compound; case; theory; result
the first intermediate in the aqueous cleavage of the Si-Sb bond of SiH2(OH)-SbH2 (a cluster model of antimony-doped silicon) by F⁻; "3 further explicit waters, etchant at 1 mol/L, associative path; at this point: adduct"; ωB97M-V/SMD//B3LYP-D4; "WBI(Si–Sb_leaving) 0.41; q_IAO(central Si) 1.28 e; charge of the departing Sb atom in the intrinsic atomic orbital basis -0.40 e; Si-F Wiberg bond order (new bond) 0.50"
second transition state in the aqueous oxidation of the Si-Sb bond of SiH2(OH)-SbH2 (a cluster model of antimony-doped silicon) by H2O2; "3 further explicit waters, etchant at 1 mol/L, multistep oxidation; at this point: Si-Sb breaks"; ωB97M-V/SMD//B3LYP-D4; "WBI(Si–Sb_leaving) 0.20; q_IAO(central Si) 1.30 e; charge of the departing Sb atom in the intrinsic atomic orbital basis -0.54 e"